DFT results

InGaZnO4 [No. 10], Li_Zn-Si_Ga pair, Ga/Zn row ordering, q = 0, point group C1 by DFT-r2SCAN → average distance between the defect Si atom and 4 neighboring O atoms 1.659 Å, net integrated spin magnetization 0 μB